## MgSe₈Zn₇ in F4̄3m, gold at an interstitial site, chemically ordered alloy
DD-RSH-CAM results
distance from the Au atom to its nearest neighbour, Se (charge +1): 2.41 Å
distance from the Au atom to its nearest neighbour, Zn (charge 0): 2.53 Å
distance from the Au atom to its nearest neighbour, Zn (charge -1): 2.46 Å